Simulation summary

Formula; Symmetry; Case; Method; Density of states within about 0.4 eV of the Fermi level [states/eV per atom]
ZnPbTi4N2; P-6m2; neutral vacancy on the Ti sublattice (site 1 of 2), 32-atom cell; rVV10; 0.657
TiHf2NbO8; Pmm2; Ta substituting for Hf (site 2 of 2), 1 in 4; PBEsol; 0.162
Zr7Te; Fm-3m; -; HSE06; 0.945
Mg5Au3; I4/mcm; -; M11-L; 0.214